First-principles data

crystal	space group	system	theory	remark	⁸⁹Y isotropic hyperfine coupling constant [MHz]	⁸⁹Y dipolar hyperfine coupling constant T (A∥ = A<sub>iso</sub> + 2T) [MHz]
cubic Y2O3	Ia-3	vacancy of O next to a vacancy of Y, charge -2, spin 1/2, on the Y site with 6 O at a mean 2.28 Å, about C1 symmetry, nucleus: Y with 5 O at 2.11 to 2.34 Å, 3.7 Å from the atom with the most spin	PBEsol on HSE06 geometries	hardly checked against measurements for such a metal; the orbital term is left out, and may be large; the isotropic part lacks core polarization	-34.4	-3.62